DFT results

1. bare (0001) surface of α-Al2O3, band of the rock of CH3 bonded to N (mixed with the antisymmetric deformation of CH3 bonded to N; the highest in wavenumber of 3 such; one mode per cell) at the reacting site after the step SiMe3(NMe2) → SiMe3* + NMe2*, 1.4 nm² cell: rev-vdW-DF2 (remark: such values missed their lab check in r2SCAN+rVV10; the product may have lower forms) harmonic wavenumber 1240 cm-1
2. polar orthorhombic (Pca21) HfO2 with Ca on 3.12% of the cation sites and compensating vacancies on 1.56% of the O sites, stress-free, one quasi-random Hf31CaO63 cell: DFT-HSE06 (remark: not checked against measurements) computed band gap (counting any defect levels) 5.27 eV